First-principles data

r2SCAN and HSE06 run on copper(II) metaphosphate (C2/c) finished: electronic permittivity = 2.70, ionic permittivity = 2.94, refractive index = 1.64, birefringence = 0.069, reflectance below the gap = 0.059, electronic polarisability = 9.27 Å³ per formula unit
DFT (r2SCAN) run on 1M-K3Co(CN)6 finished: electronic permittivity = 2.43, ionic permittivity = 3.02, refractive index = 1.56, birefringence = 0.014, reflectance below the gap = 0.048, electronic polarisability = 22.1 Å³ per formula unit
DFT (r2SCAN) run on orthorhombic sodamide finished: electronic permittivity = 2.41, ionic permittivity = 2.62, refractive index = 1.55, birefringence = 0.126, reflectance below the gap = 0.047, electronic polarisability = 3.43 Å³ per formula unit
hybrid DFT (HSE06) run on 4H-gallium(II) selenide finished: electronic permittivity = 6.63, refractive index = 2.57, birefringence = 0.341, reflectance below the gap = 0.194, electronic polarisability = 7.65 Å³ per formula unit [expt.: GaSe (P-6m2): size of the birefringence 0.34; GaSe (phase not stated): electronic permittivity 6.55, refractive index 3 (at 514 nm, coarsely rounded value)]
r2SCAN+U and HSE06 run on CaMn4O6 (P21) finished: electronic permittivity = 4.92, ionic permittivity = 13.2, refractive index = 2.22, birefringence = 0.338, reflectance below the gap = 0.143, electronic polarisability = 16.6 Å³ per formula unit
DFT (r2SCAN) run on Tl3BS3 (P21/m) finished: electronic permittivity = 7.11, ionic permittivity = 16.7, refractive index = 2.67, birefringence = 0.317, reflectance below the gap = 0.206, electronic polarisability = 29.2 Å³ per formula unit
DFT (r2SCAN) run on Rb2NaHoF6 (I4/m) finished: electronic permittivity = 2.06, ionic permittivity = 6.68, refractive index = 1.44, birefringence = 0.002, reflectance below the gap = 0.032, electronic polarisability = 10.6 Å³ per formula unit
hybrid DFT (HSE06) run on BaCu3O4 (Cmmm) finished: electronic permittivity = 4.24, refractive index = 2.06, birefringence = 0.479, reflectance below the gap = 0.120, electronic polarisability = 14.8 Å³ per formula unit
DFT (r2SCAN) run on KH4C2PO6 (P21) finished: electronic permittivity = 2.31, ionic permittivity = 2.61, refractive index = 1.52, birefringence = 0.059, reflectance below the gap = 0.043, electronic polarisability = 11.1 Å³ per formula unit
hybrid DFT (HSE06) run on LaTa3O9 (Pnma) finished: electronic permittivity = 4.77, refractive index = 2.18, birefringence = 0.110, reflectance below the gap = 0.138, electronic polarisability = 21.1 Å³ per formula unit
DFT (r2SCAN) run on HgBeS2 (Pna21) finished: electronic permittivity = 6.55, ionic permittivity = 6.42, refractive index = 2.56, birefringence = 0.132, reflectance below the gap = 0.192, electronic polarisability = 11.9 Å³ per formula unit
hybrid DFT (HSE06) run on InF3 (R-3c) finished: electronic permittivity = 2.15, refractive index = 1.47, birefringence = 0.015, reflectance below the gap = 0.036, electronic polarisability = 3.91 Å³ per formula unit [expt.: refractive index 1.453 (at 589 nm)]